Calculated properties

gallium(III) phosphide (GaP) (F$\bar{4}$3m), Ga PKA, [-1 -0.72 0.65] recoil in a 144-atom cell at 0 K, 4-fold P coordination, launched 11° from the vector to a bonded neighbour, initial line of flight passing 0.5 Å from the P atom 2.3 Å ahead by r2SCAN molecular dynamics → maximum PKA displacement at a recoil energy of 17.2 eV 2.76 Å, maximum PKA displacement at a recoil energy of 18.8 eV 2.89 Å, maximum PKA displacement at a recoil energy of 20.6 eV 3.04 Å
BN (F-43m), recoiling B atom, bonded to 4 N, 184-atom cell at 0 K, kicked along [0.34 0.92 -1], 49° from pointing at a bonded neighbour, on a line that passes 0.6 Å from the B atom 2.5 Å ahead by r2SCAN molecular dynamics → maximum PKA displacement at a recoil energy of 67.5 eV 3.87 Å, maximum PKA displacement at a recoil energy of 74 eV 3.93 Å
molybdenum disulphide (MoS$_{2}$), Mo PKA, 2H, PKA with 6 S neighbours, 150 atoms, T = 0 K, r2SCAN+rVV10 lattice, ≈3° from the reverse of one bond vector, 42° from the closest bond vector, θ$_{c}$ = 47°, passing 1.3 Å from the S atom 3.8 Å ahead by r2SCAN molecular dynamics → maximum PKA displacement at a recoil energy of 6.91 eV 0.87 Å, maximum PKA displacement at a recoil energy of 11.9 eV 1.77 Å, maximum PKA displacement at a recoil energy of 14.3 eV 1.98 Å, maximum PKA displacement at a recoil energy of 17.2 eV 2.22 Å, maximum PKA displacement at a recoil energy of 20.6 eV 2.77 Å, maximum PKA displacement at a recoil energy of 24.8 eV 4.43 Å
WSe2, recoiling Se atom, 2H polytype, bonded to 3 W, 150-atom cell at 0 K, at r2SCAN+rVV10's lattice, kicked along [0.7 0.3 -1 0.48], 31° from pointing at a bonded neighbour, on a line that passes 0.9 Å from the Se atom 4.6 Å ahead by r2SCAN molecular dynamics → maximum PKA displacement at a recoil energy of 6.91 eV 0.79 Å, maximum PKA displacement at a recoil energy of 11.9 eV 1.00 Å, maximum PKA displacement at a recoil energy of 20.6 eV 1.38 Å, maximum PKA displacement at a recoil energy of 24.8 eV 2.32 Å, maximum PKA displacement at a recoil energy of 29.7 eV 2.33 Å, maximum PKA displacement at a recoil energy of 35.7 eV 2.62 Å
aluminum arsenide (AlAs) (F$\bar{4}$3m), As PKA, [1 0.08 0.09] recoil in a 144-atom cell at 0 K, 4-fold Al coordination, launched 55° from the vector to a bonded neighbour, initial line of flight passing 1.5 Å from the Al atom 4.5 Å ahead by r2SCAN molecular dynamics → maximum PKA displacement at a recoil energy of 6.91 eV 1.67 Å, maximum PKA displacement at a recoil energy of 8.29 eV 1.96 Å, maximum PKA displacement at a recoil energy of 9.95 eV 2.47 Å, maximum PKA displacement at a recoil energy of 11.9 eV 3.02 Å, maximum PKA displacement at a recoil energy of 13.1 eV 3.29 Å, maximum PKA displacement at a recoil energy of 14.3 eV 4.15 Å